Simulation summary

formula & space group & system & theory & remark & result \\
\hline
Hf$_{4}$TiC$_{5}$(100) & I4/m & 14.4 Å film & PBEsol & - & surface energy 2.67 J/m² \\
VMnAl2 & P4/mmm & Re substituting for Mn, 1 in 8 & BLYP & doubtful: it includes the strain energy of another functional's geometry & substitution energy 0.42 eV \\
Sr$_{4}$Sb$_{2}$N & - & (100) film, about 10 Å thick (on the ordered crystal's own axes), with Bi for the outermost Sb & r2SCAN & - & computed band gap 0.00 eV \\
Fe$_{6}$Co & R$\bar{3}$m & neutral Fe vacancy (next to 3 Co and 5 Fe), 28-atom cell & PBEsol & - & mean outward shift of the defect site's first shell of neighbours -0.049 Å; largest shift of a host atom 0.079 Å \\
Li₂UBr₆ & P3̄1c & freestanding sheet, 2 layers & r²SCAN+D3(BJ) & not the ground state & ionization potential 6.26 eV \\
Zr$_{4}$NiCu(101) & P4/mcc & 8.0 Å film & r2SCAN & - & mean distance to the nearest neighbour 2.636 Å; distance between the film's outermost nuclei 6.620 Å; shortest distance between two atoms 2.504 Å \\
α-quartz GeO$_{2}$ & P3$_{1}$21 & Te incorporated on the Ge sublattice, 1 in 9 & AM05 & doubtful: it includes the strain energy of another functional's geometry & substitution energy 2.95 eV \\
HfZrTi$_{2}$Cu$_{4}$Si$_{8}$ & I4mm & - & r2SCAN & - & formation energy -0.46 eV per atom \\